{"formula": "Ge2Lu", "sg": "Cmcm, orthorhombic", "case": "structure optimized with r2SCAN, axes chosen so that b > a > c", "xc": "LAK", "G/A (ballistic) across (111) [×10¹⁵ S/m²]": 0.630}
{"formula": "alpha-Al2O3", "sg": "R-3c, rhombohedral", "case": "antimony-for-aluminum substitution (SbAl), charge -1, spin 1/2, about C3 symmetry, nucleus: Al with 6 O at 1.88 to 2.00 Å, 3.17 Å from the atom with the most spin", "xc": "PBEsol on HSE06 geometries", "²⁷Al nuclear quadrupole coupling constant (NQCC) [MHz]": 2.33, "Voronoi atomic spin population ρ [electrons]": 0.028}
{"formula": "amorphous In-Ga-Zn oxide (In:Ga:Zn = 1:4:1)", "case": "O atom (bonded to 1 In, 1 Ga and 1 Zn; 2.66 Å from the defect) at an O vacancy (charge +2; the missing O was bonded to 3 Ga; nearest metals Ga at 2.0 Å, Ga at 2.1 Å, Ga at 2.2 Å, Ga at 2.9 Å and Ga at 3.5 Å)", "xc": "r2SCAN meta-GGA", "remark": "such values missed their lab check; a learned potential made the glass; includes a lasting rearrangement of the glass", "¹⁷O QCC (C_Q) [MHz]": -5.30, "ηQ": 0.71}
{"formula": "CHCC adsorbed on Si-terminated PtSi(011) (axes b < a < c)", "xc": "optB88-vdW//rev-vdW-DF2", "remark": "the same calculation in rev-vdW-DF2 missed its lab check", "energy of formation from CH4(g) and H2(g) [eV]": 5.42}
{"formula": "TiCl4 on bare tetragonal rutile TiO2(110)", "case": "associative (non-dissociative) adsorption at 0.87 nm⁻²", "xc": "ωB97M-V//r2SCAN+rVV10", "remark": "not checked against measurements; depends on the slab's thickness; at best metastable, as a reacted form is lower in r2SCAN+rVV10", "adsorption energy E_ads (negative = exothermic) [eV]": -0.82}
{"formula": "α-quartz SiO2", "sg": "P3221", "case": "Ge on Si's site next to interstitial O, charge +2, spin 1, about C1 symmetry, nucleus: O with 1 O at 1.22 Å, part of the defect and with the most spin", "xc": "HSE06 hybrid DFT", "smallest-magnitude principal value of the ¹⁷O hyperfine tensor [MHz]": 73.2, "¹⁷O HFC principal value Aii (second largest in magnitude) [MHz]": -87.3, "largest-magnitude principal value of the ¹⁷O hyperfine tensor [MHz]": -102, "core correction A1c to the ¹⁷O Fermi-contact hyperfine coupling [MHz]": 91.2}
{"formula": "amorphous Si3N4, surface groups: 4.3 NH2/nm² + 4.3 NH/nm²", "case": "reaction N-H* + Ru(EtCp)(NC4H4) → N-Ru(EtCp)* + pyrrole (Ru(EtCp)(NC4H4) = (ethylcyclopentadienyl)(pyrrolyl)ruthenium), 10 Pa gas pressure, 1.16 nm² cell", "xc": "transition-state theory on HSE06-D3(BJ)//r2SCAN+rVV10", "remark": "not checked against measurements; its edge-sharing tetrahedra may be unusually reactive; one patch of a glass that a learned potential made; the slab has a lower form", "EA (Arrhenius) for volatile product desorption at 250 °C [eV]": 1.16, "250 °C desorption rate constant of the gaseous product, as log10(k/s⁻¹)": 7.5}
{"formula": "amorphous In-Ga-Zn oxide (In:Ga:Zn = 1:3:6)", "case": "Zn atom (bonded to 4 O; 2.89 Å from the defect) at interstitial H (charge -1; as H on metal; nearest metals Ga at 1.6 Å, In at 2.4 Å, Zn at 2.9 Å, Ga at 2.9 Å and Ga at 3.0 Å)", "xc": "r2SCAN meta-GGA", "remark": "such values missed their lab check; a learned potential made the glass; usually not the lowest form at this charge", "⁶⁷Zn quadrupole coupling C_Q (eQV_zz/h) [MHz]": -14.0, "ηQ": 0.80}
{"formula": "non-crystalline In–Ga–Zn oxide with [In]:[Ga]:[Zn] = 2:2:1", "case": "Ga atom (bonded to 4 O at 1.81 to 1.91 Å) (the higher in coupling of 2 such), defect-free, melt-quenched sample 8", "xc": "HSE06 on r2SCAN geometries", "remark": "such values missed their lab check; a learned potential made the glass", "⁷¹Ga C_Q [MHz]": 23.7}
{"formula": "H-covered Si(100)-p(2×1) with all dimers doubly occupied (one H per dimer Si)", "case": "surface Si atom (bonded to 3 Si, and to Si of the adsorbate; level with the adsorbate-free surface's top heavy atom) beside the adsorbed product of the step Si-H* + Si(nPr)(OMe)3 → Si-Si(nPr)(OMe)2* + MeOH, areal coverage of 0.85 per square nanometer", "xc": "HSE06 ΔSCF on r2SCAN+rVV10 geometries", "remark": "its lab check passed, but had no case like this; the product may have lower forms", "Si 2p3/2 XPS peak position on a binding-energy scale zeroed at the adsorbate-free surface's vacuum level and calibrated with one measured line [eV]": 103.89, "ΔBE(Si 2p3/2) vs. the substrate peak [eV]": -0.02}
{"formula": "single Sb-for-Ru substitution in the uppermost atomic plane of Ru(10-10)", "xc": "rev-vdW-DF2", "remark": "this method missed its lab check on pure metals", "substitution energy E_sub with SbH3 gas minus 3/2 H2 as the Sb reservoir and solid Ru as the Ru reservoir [eV]": -3.42, "E_segr from a like site at 4.6 Å depth to this site (negative if exothermic) [eV]": -3.00}
{"formula": "InGaZnO4 quenched into the amorphous state at 270 K ps⁻¹", "case": "O atom (bonded to 1 In and 3 Zn; 2.90 Å from the defect) at interstitial H (charge -1; as H on metal; nearest metals Zn at 1.7 Å, In at 1.9 Å, Zn at 2.6 Å, Ga at 2.8 Å and Ga at 3.0 Å)", "xc": "r2SCAN meta-GGA", "remark": "not checked against measurements; a learned potential made the glass; usually not the lowest form at this charge; without the cell's charged background, about 0.2 eV higher per unit of positive charge; with the core hole its sign may differ", "O 1s binding energy shift without final-state effects, relative to the O average in the defect-free film [eV]": -0.47, "O 1s binding energy shift in the initial-state approximation, relative to the same atom without the defect [eV]": -0.42}
{"formula": "electron-impact dissociative attachment of TiF3 gas forming TiF2 and F⁻", "xc": "CCSD(T)//ωB97X-D3(BJ)", "remark": "not checked against measurements", "thermochemical reaction threshold ΔE(0 K) [eV]": 3.13}
{"formula": "stepped Si(001)-(2×1) (rebonded SB steps, otherwise clean)", "case": "reaction CH3* + H* → CH4(g) (recombinative desorption) at the two atoms of the upper terrace's last dimer (Si-CH3 and Ge-H), in-plane supercell area 4.73 nm²", "xc": "rev-vdW-DF2//r2SCAN+rVV10", "remark": "r2SCAN+rVV10 missed its lab check on barriers; a structure isn't fully relaxed; the steps were kept buckled, though a level form with spins is lower in some methods", "activation energy barrier (Ea) [eV]": 2.27}
{"formula": "an O vacancy holding two H in amorphous Ga-Zn oxide (Ga:Zn = 1:2)", "case": "mean over sites", "xc": "HSE06 + transition-state theory with r2SCAN prefactors", "remark": "a learned potential made the glass; not checked against measurements", "log10 of the lowest-barrier hop rate per second, two H on metals → one H on metal + hydroxyl, charge 0, 100 °C": -6.2, "log10 of the lowest-barrier hop rate per second, two H on metals → one H on metal + hydroxyl, charge 0, 250 °C": -0.8, "log10 of the lowest-barrier hop rate per second, two H on metals → one H on metal + hydroxyl, charge 0, 400 °C": 2.3}
{"formula": "Ga in place of one Al atom 4.2 Å below the Al/Ru-terminated RuAl(110) surface", "xc": "rev-vdW-DF2", "Ga z-coordinate relative to the top atoms of the clean slab (positive towards vacuum) [angstrom]": -4.21, "distance of Ga from the ideal lattice position [angstrom]": 0.00, "distance from the gallium atom to its nearest ruthenium neighbor [angstrom]": 2.58, "distance from the gallium atom to its nearest aluminum neighbor [angstrom]": 3.00, "Bader net atomic charge Q(Ga) [e]": 0.41, "maximum host-atom displacement [angstrom]": 0.02}